Computed values

| compound | symmetry | functional | remark | mixing energy relative to Th and Sc in the Fm-3m structure [meV per atom] |
|---|---|---|---|---|
| ScTh | P4/mmm | DFT (PBEsol) | doubtful: the cell and its end members may not have kept one structure | 8.685 |